DFT results

Mg3Hg3Zn2Se8 (Cmm2) | r2SCAN | shear modulus (VRH average) 18.10 GPa | modulus of elasticity (Hill average) 48.76 GPa | Voigt-Reuss-Hill Poisson ratio ν_VRH 0.347 | speed of sound (longitudinal, polycrystalline) 3.705 km/s | transverse sound velocity v_t of the polycrystalline aggregate 1.793 km/s